[r2SCAN+U] CoPdP2O7 (C2): number of 2p electrons per oxygen atom in filled states = 5.0, centre of gravity of the occupied O 2p states with respect to the top of the valence band = -4.49 eV
[r2SCAN meta-GGA] Li2PbHfF8 (I-4): number of 2p electrons per fluorine atom in filled states = 5.6, centre of gravity of the occupied F 2p states with respect to the top of the valence band = -2.85 eV
[r2SCAN meta-GGA] CuCo2Cr6Se12 (C2/m): number of 4p electrons per selenium atom in filled states = 4.6, barycentre of the filled part of the Se 4p band referenced to the Fermi energy = -3.22 eV
[r2SCAN meta-GGA] MoP2O6(P2O7) (P212121): number of 4d electrons per molybdenum atom in filled states = 3.4, centre of gravity of the occupied Mo 4d states with respect to the top of the valence band = -5.63 eV, number of 3p electrons per phosphorus atom in filled states = 1.1, centre of gravity of the occupied P 3p states with respect to the top of the valence band = -5.59 eV, number of 2p electrons per oxygen atom in filled states = 4.9, centre of gravity of the occupied O 2p states with respect to the top of the valence band = -3.21 eV